First-principles data

trigonal LiNbO₃, calcium dopant on a lithium site, substitution level 1/8
functional: DFT (PBEsol)
substitutional energy: -0.9 eV

In2Ga2STe3 (space group R3m)
functional: SevenNet-l3i5 (machine-learned potential)
K0: 42 GPa

YSc₄(110) surface (space group I4/mmm), film 7.0 angstroms in thickness
functional: DFT-LDA
near-Fermi-level density of states (DOS, window half-width ≈ 0.2 eV): 2.726 states/eV per atom

Zr₅Si₃N (space group P6₃/mcm), hafnium dopant on a zirconium site (8-fold site), substitution level 1/20
functional: vdW-DF3-opt1
near-Fermi-level density of states (DOS, window half-width ≈ 0.4 eV): 0.450 states/eV per atom

Ni₃In (space group Pm3̄m), germanium dopant on an indium site, dopant: Ge, 12.5%
functional: PBEsol+DMFT
maximum dynamically screened moment of a d shell in the paramagnetic state: 0.184 Bohr magnetons
highest instantaneous on-site magnetic moment of the d electrons: 1.004 Bohr magnetons

La₃In₂Ga(101̄0) surface (space group P3̄m1), film 18.8 angstroms in thickness
functional: DFT-LDA
work function Φ: 3.3 eV

FrTl₂F₇ (space group Cmmm), neutral interstitial hydrogen, 30-atom supercell, elemental reference states
functional: r2SCAN+D4
ΔEf: 2.2 eV

Sr₂Pt₂InSn₃(010) surface (space group Cm), film 11.1 angstroms in thickness
functional: r2SCAN+SOC
theoretical bandgap energy: 0.0 eV

LaTiO₃(100) surface (space group C2/m), film 13.1 angstroms in thickness
functional: HSE06 hybrid DFT
ionization potential: 1.7 eV

ZrOsAs (space group P31m)
functional: DFT (PBEsol)
near-Fermi-level density of states (DOS, window half-width ≈ 0.4 eV): 0.486 states/eV per atom

B₅As₃Sb₂(100) surface (space group C2), film 11.7 angstroms in thickness
functional: TM
electron affinity: 5.0 eV

ScAgSn(112̄0) surface (space group P6̄m2), film 7.0 angstroms in thickness
functional: r2SCAN meta-GGA
average nearest-neighbour interatomic distance: 2.860 Å
separation of the film's two opposite outermost atomic planes: 4.986 Å
separation of the closest pair of atoms: 2.752 Å

IrNi₃Se₈, neutral selenium monovacancy (next to 3 Ni) in a sheet, calculated in a cell of 36 atoms
functional: HISS
near-Fermi-level density of states (DOS, window half-width ≈ 0.4 eV): 0.282 states/eV per atom

SrPd₂Sb₂(100) surface (space group P4/nmm), film 9.3 angstroms in thickness
functional: PET-MAD-S 1.6 (machine-learned potential)
γ_surf: 0.7 J/m^2

La2Rh2Au (space group Cmmm), (110) surface, 7.6 Å film
functional: HSE06 hybrid DFT
remark: doubtful: it includes the strain energy of another functional's geometry
γ_surf: 1.1 J/m^2

MnAu5Cu2 (space group Pbam)
functional: r2SCAN+rVV10
near-Fermi-level density of states (DOS, window half-width ≈ 0.4 eV): 0.302 states/eV per atom
spin polarization ratio near the Fermi energy: -12.27 %
highest spin moment of any atom: 4.295 Bohr magnetons

Pt₄Ni₃Ga(100) surface (space group I4/mmm), film 9.6 angstroms in thickness
functional: DFT (PBEsol)
near-Fermi-level density of states (DOS, window half-width ≈ 0.2 eV): 1.319 states/eV per atom
spin polarization ratio near the Fermi energy: -47.07 %
highest spin moment of any atom: 0.764 Bohr magnetons

MgLaAu₄Zn₂ (space group R3̄m)
functional: r2SCAN-L
near-Fermi-level density of states (DOS, window half-width ≈ 0.2 eV): 0.426 states/eV per atom

InGaS3 (space group Cc)
functional: r2SCAN meta-GGA
volume: 25 Å^3/atom

SrPd4Bi2 (space group P42/mnm), (100) surface, 12.3 Å film
functional: DFT (PBEsol)
remark: doubtful
near-Fermi-level density of states (DOS, window half-width ≈ 0.2 eV): 0.588 states/eV per atom

ScAl₂ (space group P6₃/mmc), yttrium dopant on a scandium site, substitution level 1/12
functional: DFT (PBEsol)
substitutional energy: -0.1 eV

epsilon-Fe2N-type W₂C(112̄0) surface, film 5.2 angstroms in thickness
functional: r2SCAN+SOC
remark: doubtful: it includes the strain energy of another functional's geometry
γ_surf: 3.3 J/m^2

SrCuGe (space group P2₁3)
functional: DFT (PBEsol)
heat of formation: -0.4 eV atom⁻¹

CdHgZnSe₃ (space group P1), aluminum dopant on a mercury site (site 2 of 2), substitution level 1/4
functional: PBEsol+D3(BJ)
theoretical energy of the lowest unoccupied state relative to the highest occupied state: 0.000 eV